Relaxed structures from a DFT study of Ge on In's site at the P core of the 30° Shockley partial in InP (F-43m)

They can include metastable forms and reference structures, such as a clean host or a free molecule. Learned potentials proposed many of the starting structures, and made any amorphous part.

The defect in the dipole's cell (GeIn287P288, charge +1), relaxed in r2SCAN:
576
Lattice="22.3452 -20.4671 0.9988 21.172 20.4671 -0.9253 0 0 16.707" pbc="T T T"
P 13.008 9.789 -0.405
In 27.564 7.238 -0.258
P 27.55 9.81 -0.26
In 15.436 10.633 -0.274
In 29.957 10.652 -0.347
P 17.893 6.382 -0.227
P 25.157 6.388 -0.197
In 20.313 7.225 -0.192
P 20.288 9.781 -0.207
In 22.701 10.628 -0.204
P 15.47 13.194 -0.248
P 22.712 13.185 -0.163
In 17.894 14.044 -0.171
In 25.114 14.037 -0.2
In 25.224 3.826 -0.136
P 17.965 16.602 -0.076
P 25.127 16.591 -0.113
In 20.387 17.472 -0.055
In 15.851 0.427 0.035
In 22.943 0.418 0.023
P 13.51 -0.514 0.142
In 27.997 -2.982 0.235
In 13.553 -3.07 0.293
P 30.529 -7.23 0.392
P 32.976 -3.742 0.369
Ge 11.17 -6.507 0.498
In 32.95 -6.321 0.484
P 11.204 -4.175 0.498
P 8.908 -7.226 0.606
In 6.334 -3.001 0.742
In 35.416 -2.925 0.85
P 6.402 -0.444 0.877
In 4.064 0.472 0.997
P 42.965 -0.438 1.102
In 40.568 0.426 1.169
P 4.412 3.004 1.247
P 35.621 -0.392 1.281
In 6.867 3.822 1.305
P 6.926 6.379 1.422
In 35.926 3.887 1.52
P 9.997 -0.696 1.634
P 35.968 6.443 1.561
In 9.361 7.204 1.618
P 11.892 2.907 1.719
P 33.521 3.128 1.689
In 31.144 7.273 1.7
P 31.126 9.828 1.736
In 11.796 10.674 1.665
In 14.302 3.822 1.846
P 14.245 6.378 1.764
P 28.76 6.387 1.825
P 16.656 9.786 1.824
In 26.321 10.626 1.835
In 28.825 3.822 1.886
P 21.528 6.379 1.902
In 16.67 7.228 1.851
In 23.94 7.224 1.891
P 23.914 9.783 1.879
In 19.076 10.634 1.88
P 19.099 13.192 1.919
P 26.349 13.183 1.855
In 21.513 14.046 1.934
P 31.263 -0.455 1.978
P 19.183 2.976 1.954
P 26.426 2.969 1.956
In 21.598 3.823 1.968
P 21.566 16.603 2.03
In 23.972 17.472 2.003
P 24.174 -0.443 2.109
In 12.248 0.4 2.146
In 19.348 0.429 2.133
In 26.576 0.413 2.07
P 16.943 -0.425 2.187
P 19.531 -17.48 2.3
In 21.937 -16.618 2.251
P 22.006 -14.06 2.337
In 24.422 -13.211 2.342
In 21.993 -6.392 2.341
P 21.926 -3.838 2.263
In 17.107 -2.974 2.298
In 24.342 -2.994 2.27
In 33.508 0.66 2.333
In 17.202 -13.196 2.398
P 24.444 -10.652 2.373
P 17.203 -10.639 2.43
In 19.614 -9.794 2.376
In 26.867 -9.809 2.418
P 26.854 -7.25 2.386
P 19.576 -7.238 2.36
In 14.736 -6.389 2.412
P 14.703 -3.842 2.414
P 29.231 -3.841 2.357
In 31.652 -2.953 2.394
In 12.352 -9.813 2.525
P 12.272 -7.214 2.461
In 29.278 -6.398 2.461
In 9.949 -3.142 2.499
P 31.729 -10.688 2.562
P 34.165 -7.219 2.601
In 7.576 -6.422 2.719
In 36.6 -6.397 2.828
P 7.546 -3.883 2.781
In 7.836 0.41 2.811
P 36.659 -3.837 2.92
In 39.105 -3.005 3.019
P 2.978 -0.438 3.103
P 39.371 -0.455 3.239
In 0.586 0.438 3.163
In 36.979 0.377 3.352
P 8.145 2.912 3.376
P 37.098 2.965 3.573
In 10.597 3.723 3.747
P 10.588 6.305 3.728
In 34.763 7.293 3.652
In 32.379 3.985 3.804
P 32.343 6.518 3.794
In 13.003 7.214 3.834
P 13.008 9.787 3.773
In 29.918 10.644 3.838
In 27.553 7.228 3.917
P 27.521 9.787 3.918
In 15.433 10.639 3.902
P 15.459 13.202 3.929
P 15.528 2.973 3.972
P 30.035 2.968 3.961
In 17.957 3.821 4.028
In 25.216 3.818 4.037
P 17.89 6.377 3.951
P 25.149 6.376 3.977
In 20.311 7.224 3.985
P 20.293 9.783 3.968
In 22.706 10.634 3.971
P 22.735 13.194 4.005
In 17.885 14.045 4.01
In 25.147 14.05 3.966
In 30.122 0.385 4.105
P 22.813 2.968 4.063
P 17.944 16.602 4.114
P 25.19 16.612 4.06
In 20.363 17.467 4.127
P 27.731 -0.453 4.196
P 20.578 -0.439 4.207
In 15.665 0.432 4.24
In 22.975 0.416 4.188
P 23.133 -17.472 4.338
In 25.553 -16.611 4.342
In 20.718 -2.99 4.345
In 18.317 -16.627 4.397
P 25.63 -14.055 4.435
In 20.796 -13.209 4.431
P 23.201 -7.244 4.437
In 18.351 -6.392 4.438
P 18.31 -3.839 4.379
P 25.561 -3.849 4.378
In 27.983 -2.996 4.419
P 13.224 -0.431 4.375
P 18.387 -14.062 4.476
In 28.056 -13.213 4.5
P 28.092 -10.65 4.518
P 20.81 -10.648 4.465
In 15.995 -9.796 4.52
In 23.226 -9.801 4.458
P 15.93 -7.242 4.497
In 25.625 -6.404 4.463
P 32.99 -3.73 4.543
In 13.482 -2.974 4.487
P 13.58 -10.614 4.597
In 30.52 -9.797 4.63
P 30.533 -7.224 4.569
In 11.092 -6.345 4.653
In 32.954 -6.313 4.66
P 11.066 -3.766 4.697
P 8.734 -7.268 4.8
In 6.423 -2.995 4.922
In 35.457 -2.967 5.021
P 6.74 -0.442 5.003
In 4.292 0.43 5.138
In 33.594 0.654 5.131
P 42.884 -0.441 5.293
In 40.492 0.431 5.373
P 4.449 2.982 5.412
P 35.841 -0.467 5.485
In 6.888 3.812 5.461
P 6.937 6.374 5.582
In 35.947 3.91 5.673
P 35.966 6.467 5.732
In 9.367 7.206 5.785
In 11.797 10.676 5.84
P 11.845 2.89 5.928
P 33.564 3.108 5.861
P 14.233 6.363 5.946
In 31.134 7.29 5.901
P 31.125 9.836 5.913
In 14.277 3.801 6.035
In 28.812 3.824 6.028
P 28.754 6.386 5.998
In 16.661 7.221 6.026
P 16.653 9.781 5.997
In 26.307 10.615 6.015
P 19.191 2.977 6.128
P 26.415 2.966 6.129
In 21.604 3.821 6.144
P 21.526 6.375 6.078
In 23.937 7.217 6.065
P 23.902 9.774 6.057
In 19.076 10.629 6.054
P 19.105 13.188 6.089
P 26.302 13.171 6.056
In 21.52 14.045 6.101
P 31.47 -0.382 6.18
P 21.575 16.603 6.193
In 23.981 17.478 6.16
P 16.97 -0.433 6.283
P 24.145 -0.449 6.301
In 19.366 0.428 6.269
In 26.537 0.411 6.271
In 21.922 -16.614 6.431
P 21.919 -3.84 6.448
P 19.512 -17.476 6.478
P 21.998 -14.055 6.515
In 24.414 -13.199 6.52
P 24.444 -10.641 6.55
P 19.557 -7.233 6.535
In 21.978 -6.395 6.517
P 14.711 -3.852 6.539
P 29.258 -3.817 6.53
In 17.105 -2.981 6.457
In 24.335 -2.999 6.452
In 17.201 -13.183 6.573
P 17.191 -10.626 6.609
In 19.604 -9.789 6.555
In 26.869 -9.799 6.597
P 26.862 -7.239 6.563
In 14.751 -6.405 6.606
In 29.289 -6.38 6.637
In 31.681 -2.907 6.57
In 12.104 0.411 6.569
P 31.731 -10.687 6.736
In 12.366 -9.822 6.701
P 12.352 -7.27 6.675
P 34.164 -7.218 6.777
In 7.523 -6.451 6.911
In 9.921 -3.098 6.928
In 36.599 -6.4 7.018
P 7.528 -3.907 7.002
P 36.647 -3.842 7.128
In 39.084 -2.988 7.208
P 3.008 -0.428 7.191
In 7.683 0.45 7.235
In 0.61 0.438 7.279
P 39.308 -0.435 7.463
In 36.916 0.466 7.605
P 8.094 2.966 7.581
P 9.934 -0.626 7.744
P 37.092 3.026 7.76
In 34.754 7.288 7.841
In 10.563 3.75 7.944
P 10.578 6.326 7.908
P 13.01 9.793 7.949
In 32.363 3.899 7.952
P 32.35 6.456 7.959
In 13 7.222 8.012
In 29.901 10.635 8.01
P 15.557 2.98 8.144
P 29.997 2.997 8.127
P 17.896 6.391 8.127
In 27.545 7.21 8.095
P 20.286 9.783 8.146
P 27.511 9.769 8.095
In 15.439 10.635 8.079
In 22.698 10.627 8.15
P 15.475 13.196 8.105
In 30.176 0.448 8.21
P 22.81 2.965 8.244
In 17.971 3.84 8.198
In 25.217 3.813 8.217
P 25.14 6.369 8.156
In 20.315 7.228 8.161
P 22.704 13.184 8.191
In 17.901 14.045 8.182
In 25.105 14.035 8.155
P 25.132 16.589 8.241
P 27.782 -0.439 8.343
P 17.967 16.603 8.277
In 20.389 17.47 8.299
P 20.534 -0.433 8.394
In 15.863 0.45 8.389
In 22.94 0.412 8.377
P 23.141 -17.474 8.502
In 25.562 -16.613 8.499
In 20.702 -2.984 8.524
P 13.525 -0.474 8.494
In 18.327 -16.612 8.583
P 25.633 -14.057 8.599
In 20.795 -13.202 8.611
P 20.808 -10.642 8.64
In 23.226 -9.797 8.636
P 23.199 -7.24 8.612
In 18.354 -6.387 8.63
In 25.624 -6.399 8.638
P 18.292 -3.831 8.56
P 25.572 -3.842 8.552
In 13.551 -3.025 8.648
In 27.995 -2.984 8.588
P 18.385 -14.049 8.654
In 28.063 -13.224 8.666
P 28.093 -10.659 8.691
In 15.978 -9.791 8.706
P 15.941 -7.233 8.703
P 30.53 -7.229 8.745
P 32.976 -3.741 8.722
P 13.565 -10.617 8.802
In 30.52 -9.802 8.805
In 11.174 -6.564 8.842
In 32.95 -6.321 8.838
P 11.232 -4.05 8.851
P 8.741 -7.289 8.971
In 6.343 -3.002 9.095
In 35.416 -2.924 9.202
P 6.395 -0.442 9.23
In 4.06 0.471 9.35
P 42.965 -0.439 9.456
In 40.569 0.427 9.522
P 35.621 -0.39 9.633
P 4.409 3.004 9.6
In 6.86 3.836 9.659
P 6.924 6.39 9.775
In 35.921 3.901 9.876
P 35.957 6.46 9.922
P 9.979 -0.636 9.988
P 33.52 3.13 10.042
In 9.362 7.208 9.972
In 11.798 10.675 10.019
P 11.895 2.925 10.073
P 14.247 6.387 10.119
In 31.141 7.278 10.052
P 31.128 9.827 10.078
In 14.306 3.832 10.199
In 28.824 3.818 10.24
P 28.759 6.38 10.177
In 16.672 7.233 10.206
In 23.935 7.22 10.245
P 16.658 9.79 10.179
P 23.904 9.777 10.235
In 19.079 10.636 10.235
In 26.308 10.621 10.188
P 26.309 13.179 10.228
P 31.264 -0.454 10.332
P 19.183 2.977 10.308
P 26.425 2.965 10.31
In 21.597 3.821 10.322
P 21.524 6.376 10.257
P 19.103 13.194 10.276
In 21.519 14.045 10.295
In 26.574 0.41 10.424
P 21.569 16.603 10.384
In 23.976 17.469 10.355
P 16.947 -0.424 10.538
P 24.172 -0.445 10.463
In 12.247 0.418 10.495
In 19.35 0.429 10.487
P 19.53 -17.479 10.65
In 21.937 -16.617 10.603
P 21.924 -3.839 10.617
In 24.34 -2.996 10.624
P 22.005 -14.059 10.687
In 24.421 -13.21 10.694
P 24.443 -10.651 10.724
In 19.603 -9.791 10.732
P 26.852 -7.25 10.737
P 19.561 -7.234 10.721
In 21.982 -6.394 10.697
P 29.231 -3.841 10.71
In 17.105 -2.975 10.652
In 31.652 -2.952 10.747
In 33.509 0.661 10.685
In 17.194 -13.187 10.754
P 17.19 -10.629 10.785
In 26.866 -9.809 10.77
In 14.744 -6.399 10.807
In 29.277 -6.398 10.813
P 14.71 -3.845 10.76
In 9.958 -3.099 10.826
P 31.73 -10.685 10.916
In 12.366 -9.815 10.925
P 12.348 -7.262 10.994
P 34.167 -7.217 10.954
In 7.529 -6.435 11.059
P 7.561 -3.887 11.13
In 36.602 -6.396 11.181
In 7.827 0.433 11.158
P 36.66 -3.837 11.273
In 39.106 -3.005 11.372
P 2.979 -0.44 11.459
In 0.588 0.437 11.517
P 39.372 -0.456 11.592
In 36.98 0.377 11.703
P 8.137 2.929 11.731
P 37.098 2.965 11.921
In 34.763 7.294 12.031
In 10.594 3.725 12.101
P 10.587 6.307 12.084
P 32.342 6.516 12.145
P 13.008 9.787 12.127
In 32.379 3.984 12.157
In 13.003 7.215 12.19
In 29.917 10.643 12.171
P 15.527 2.973 12.325
P 30.034 2.967 12.317
P 17.89 6.377 12.306
P 25.149 6.376 12.33
In 20.311 7.224 12.341
In 27.553 7.227 12.266
P 20.293 9.783 12.325
P 27.521 9.786 12.267
In 15.434 10.64 12.257
In 22.707 10.634 12.329
P 15.46 13.202 12.283
In 25.15 14.05 12.343
P 22.812 2.968 12.417
In 17.956 3.821 12.381
In 25.216 3.818 12.39
P 22.738 13.194 12.374
In 17.885 14.044 12.365
P 25.192 16.612 12.417
In 22.975 0.416 12.542
In 30.122 0.385 12.46
P 17.945 16.602 12.467
In 20.364 17.466 12.481
P 27.731 -0.454 12.551
P 20.579 -0.44 12.562
In 15.665 0.431 12.588
P 23.133 -17.473 12.69
In 18.318 -16.627 12.748
In 25.552 -16.611 12.695
P 18.312 -3.841 12.734
P 25.562 -3.849 12.732
In 20.719 -2.99 12.7
P 13.224 -0.433 12.719
P 18.388 -14.062 12.825
P 25.629 -14.055 12.788
In 20.797 -13.209 12.782
P 20.811 -10.648 12.814
In 23.227 -9.801 12.81
P 23.203 -7.244 12.788
In 18.353 -6.393 12.816
In 25.626 -6.404 12.815
In 13.481 -2.977 12.819
In 27.983 -2.997 12.773
In 28.055 -13.211 12.857
P 28.092 -10.649 12.871
In 15.994 -9.795 12.888
P 15.933 -7.242 12.899
P 30.533 -7.224 12.921
P 32.99 -3.73 12.896
P 13.58 -10.613 13.005
In 30.52 -9.797 12.984
In 32.954 -6.313 13.013
P 11.064 -3.765 13.04
P 8.731 -7.269 13.138
In 11.091 -6.345 13.055
In 6.426 -2.995 13.252
In 35.457 -2.968 13.374
P 6.744 -0.442 13.351
In 4.295 0.43 13.493
In 33.594 0.652 13.483
P 42.885 -0.442 13.647
In 40.494 0.429 13.726
P 35.842 -0.469 13.836
P 4.449 2.982 13.766
In 6.888 3.81 13.82
P 6.936 6.372 13.94
In 35.952 3.895 14.027
P 35.977 6.449 14.091
In 9.366 7.205 14.141
P 33.565 3.106 14.214
In 11.796 10.675 14.194
P 11.841 2.875 14.282
P 14.23 6.356 14.3
In 31.137 7.281 14.251
P 31.121 9.832 14.253
In 14.273 3.792 14.389
In 28.812 3.827 14.383
P 21.53 6.377 14.433
P 28.754 6.391 14.351
In 16.658 7.217 14.381
In 23.942 7.221 14.419
P 16.652 9.777 14.352
P 23.913 9.779 14.414
In 19.074 10.627 14.409
In 26.319 10.619 14.367
P 19.102 13.186 14.446
P 26.346 13.175 14.429
P 31.47 -0.383 14.534
P 19.19 2.975 14.482
P 26.416 2.969 14.483
In 21.604 3.822 14.498
In 21.516 14.045 14.46
P 21.575 16.603 14.548
In 23.98 17.481 14.511
P 16.966 -0.437 14.635
In 19.364 0.426 14.623
In 26.538 0.413 14.625
P 24.146 -0.447 14.656
P 19.513 -17.478 14.828
In 21.923 -16.615 14.783
P 21.922 -3.84 14.803
In 17.108 -2.984 14.809
In 24.338 -2.997 14.806
P 22 -14.057 14.866
In 17.21 -13.193 14.928
In 24.415 -13.2 14.873
P 24.446 -10.642 14.901
In 19.615 -9.794 14.91
P 19.576 -7.238 14.895
P 26.864 -7.239 14.915
In 21.992 -6.394 14.873
P 14.706 -3.855 14.882
P 29.259 -3.817 14.884
In 31.682 -2.908 14.923
In 12.105 0.391 14.915
P 17.205 -10.636 14.963
In 26.87 -9.799 14.951
In 14.736 -6.397 15
In 29.29 -6.38 14.99
P 31.73 -10.688 15.09
In 12.35 -9.814 15.101
P 34.162 -7.218 15.131
P 12.266 -7.219 15.213
In 7.57 -6.44 15.249
In 9.912 -3.141 15.254
In 36.597 -6.4 15.371
P 7.514 -3.904 15.352
P 36.647 -3.843 15.481
P 3.01 -0.426 15.546
In 39.085 -2.991 15.561
In 0.611 0.438 15.634
In 7.698 0.425 15.585
P 39.311 -0.438 15.816
P 8.101 2.945 15.934
In 36.918 0.456 15.959
P 9.948 -0.685 16.097
P 37.098 3.014 16.114
In 34.762 7.266 16.193
In 10.565 3.743 16.297
In 32.364 3.895 16.305
P 10.578 6.319 16.262
P 32.352 6.454 16.313
In 12.998 7.217 16.365
P 15.548 2.96 16.498
P 29.997 2.999 16.481
In 30.177 0.449 16.563
P 22.817 2.973 16.598
In 17.964 3.83 16.552
P 20.535 -0.43 16.747
P 27.783 -0.437 16.697
P 23.14 -17.473 16.856
In 18.33 -16.62 16.936
In 25.562 -16.614 16.854
P 18.293 -3.831 16.913
P 25.575 -3.84 16.906
In 20.706 -2.981 16.877
P 18.394 -14.058 17.007
P 25.633 -14.058 16.954
In 20.802 -13.206 16.964
In 28.063 -13.226 17.023
P 28.093 -10.66 17.046
P 20.819 -10.647 16.994
In 23.234 -9.798 16.99
P 23.211 -7.241 16.966
In 18.373 -6.385 16.981
In 25.632 -6.397 16.992
In 15.998 -9.805 17.058
P 15.961 -7.246 17.055
P 13.585 -10.636 17.154
In 30.519 -9.803 17.159
